DFT results

crystal  symmetry  case  method  remark  result
NiInO$_3$  Pnma  -  r2SCAN+U  has imaginary modes; may be too low, without LO-TO splitting  highest phonon frequency 613 cm-1
TeS2  C2  electrons  r2SCAN + SOC  The undoped crystal's own electrons and holes change the coefficient by 10 μV/K or more up to 10¹⁸ per cm³ at 900 K, and the second set's often at heavier doping and lower temperature too. Those values hang on the gap, and on giving electrons and holes the same relaxation time. r2SCAN usually makes a gap too narrow. HSE06 gives these bands a gap of 1.77 eV  highest power factor over relaxation time (300 K) 9.4 ×10¹⁰ W/(m K² s); highest power factor over relaxation time (600 K) 32 ×10¹⁰ W/(m K² s); highest power factor over relaxation time (900 K) 58 ×10¹⁰ W/(m K² s)